Calculated properties

bare Cu(111) surface, thiophene adsorbed, cell footprint 0.88 nm²
functional: optB88-vdW//r²SCAN+rVV10
remark: not checked against measurements
molecular adsorption energy (negative if bound): -0.64 eV

clean TiN(100) surface, WF6 adsorbed on a full inhibitor layer of acetic acid (bound by AcOH → C2H3O2* + ½ H2; 5.6 per nm²), less one molecule per cell,, cell footprint 1.78 nm²
functional: rev-vdW-DF2//r²SCAN+rVV10
remark: not checked against measurements
molecular adsorption energy (negative if bound): -1.90 eV

a-Si3N4 with 4.3 NH2/nm² and 4.3 NH/nm², (cyclopentadienyl)tris(dimethylamido)hafnium adsorbed on a full inhibitor layer of pivalic acid (bound by tBuCOOH + NH2* → C5H9O2* + NH3; 3.4 per nm²), cell footprint 1.16 nm²
functional: HSE06-D3(BJ)//r²SCAN+rVV10
remark: not checked against measurements; one patch of a glass that a learned potential made; the slab has a lower form
molecular adsorption energy (negative if bound): -0.75 eV

a-HfO2 slab with 6.7 surface OH per nm², dimethylbis(methylcyclopentadienyl)hafnium adsorbed on a full inhibitor layer of bis(dimethylamino)dimethylsilane (bound by SiMe2(NMe2)2 + H* → SiC4H12N* + C2H7N; 1.7 per nm²), cell footprint 1.19 nm²
functional: HSE06-D3(BJ)//r²SCAN+rVV10
remark: not checked against measurements; crowded by its periodic images; one patch of a glass that a learned potential made
molecular adsorption energy (negative if bound): -0.82 eV

amorphous Al2O3 with 7.2 OH per nm², PH3 adsorbed, 1.11 nm² cell
functional: HSE06-D3(BJ)//r²SCAN+rVV10
remark: not checked against measurements; includes a surface proton's move; one patch of a glass that a learned potential made; the slab has a lower form
molecular adsorption energy (negative if bound): -0.59 eV

bare Mo(110) surface, Mo(CO)6 adsorbed on a full inhibitor layer of butylphosphonic acid (bound by BuPO3H2 → PC4H10O3* + ½ H2; 5.9 per nm²), cell footprint 1.54 nm²
functional: rev-vdW-DF2//r²SCAN+rVV10
remark: not checked against measurements; its electronic state is in doubt
molecular adsorption energy (negative if bound): -0.29 eV

bare W(110) surface, tricarbonyl(cycloheptatriene)molybdenum adsorbed, cell footprint 1.13 nm²
functional: r²SCAN+rVV10
remark: the adsorbed molecule has a nearly broken bond
molecular adsorption energy (negative if bound): -6.57 eV

bare Ru(0001), bis(cyclopentadienyl)ruthenium adsorbed on a full inhibitor layer of pyridine (bound by pyridine → pyridine*; 2.5 per nm²), 1.57 nm² cell
functional: r²SCAN+rVV10
remark: not checked against measurements
molecular adsorption energy (negative if bound): -0.81 eV